DFT results

PBEsol run on Co (space group P63/mmc), step along [0001] on the (10-10) surface, unreconstructed, terrace ending in a close pair of planes, one layer high, from the vicinal (3-1-20) surface with terraces 6.1 Å wide, lowest-energy edge termination in PBEsol, whose least coordinated atom is Co with 7 neighbours, mean over the Co atoms with 7 neighbours within 2.92 Å finished: displacement Δz from the ideal bulk site along the outward normal of the vicinal surface = -0.10 Å, mean bond-length relaxation (d − d_bulk)/d_bulk = -2.1 %, centroid of the occupied d-projected DOS with respect to E_F = -2.17 eV, local magnetic moment = 1.85 Bohr magnetons